Computed values

optB88-vdW run on TaF5 in P4/n (remark: doubtful) finished: reciprocal of the direction-averaged inverse hole effective mass = 8.359 m_e
DFT-r2SCAN run on La2YCu3O6 in C2/m, no. 12, +3% biaxial strain in the (001) plane, other dimensions held (remark: doubtful) finished: reciprocal of the direction-averaged inverse hole effective mass = 2.034 m_e
BEEF-vdW run on HfTiVSe6 in Cm, no. 8, +3% uniaxial strain along [010], other dimensions held finished: electronic density of states near the Fermi level (within about 0.2 eV) = 0.538 states/eV per atom, spin polarization near the Fermi level = 79.37 %, maximum atom-resolved spin moment = 1.294 μB, E_strain = 5.827 meV/atom, σ (uniaxial, tension positive) = 2.445 GPa
DFT-HSE06 run on Tl2MnSnTe4 in I-42m finished: Debye characteristic temperature from elastic data = 135.6 K
PET-OMat-S (machine-learned potential) run on ZrPt2S2Se4 in P3m1, no. 156 (remark: doubtful: it includes the strain energy of another functional's geometry) finished: ΔHf = -0.73 eV per atom
DFT-r2SCAN run on stannite-type Cu2CdSnTe4 finished: volume = 30.3 Å³ per atom
SevenNet-0 (machine-learned potential) run on Sn3Hf3C4Ge2 in Pmm2, no. 25 (remark: doubtful: it relaxed to a cell whose proportions differ from the given one's by over 8%; without LO-TO splitting) finished: maximum zone-center phonon frequency (no LO-TO splitting) = 600 cm⁻¹
HSE06+D3 run on C6H12Se2 in P-1, at 0.5 GPa finished: calculated direct band gap = 2.873 eV
r2SCAN+SOC run on La2Pd4Al3Si in P-4m2, no. 115, +2.4% biaxial strain in the (100) plane, other dimensions held finished: E_strain = 15.91 meV/atom, ⟨σ∥⟩ (tension positive) = 5.271 GPa
DFT-PBEsol run on Ga3In2P2Sb3 in I-4m2, no. 119 finished: ΔHf = -0.12 eV per atom
optPBE-vdW run on Sc4RuCo in P4/mmm, no. 123 finished: net spin moment = 0.12 μ_B/atom
PET-OMAD-S (machine-learned potential) run on CoCuAl2 in I4/mmm, no. 139, +2% uniaxial strain along [110], other dimensions held finished: E_strain = 2.700 meV/atom, σ (uniaxial, tension positive) = 3.527 GPa